TaCoPb2O6 (space group Fm-3m) by r2SCAN -> volume 12.0 A^3/atom
ScHf3C4 (space group Pm-3m) by PBEsol -> volume 12.2 A^3/atom
Ti4YSrBaKO12 (space group Amm2) by HSE06 -> volume 12.8 A^3/atom
Pb16Hf32O (space group I-42m), spin-unpolarized by r2SCAN -> volume 22.1 A^3/atom
GaNaTe2 (space group Fdd2) by r2SCAN+rVV10 -> volume 31.3 A^3/atom
Ti2MnLaO6 (space group Pmc21) by r2SCAN -> volume 11.4 A^3/atom
Tl2SiO5 (space group C2/c) by r2SCAN -> volume 13.6 A^3/atom
Be2ZrYSi2 (space group P-3m1) by r2SCAN -> volume 15.9 A^3/atom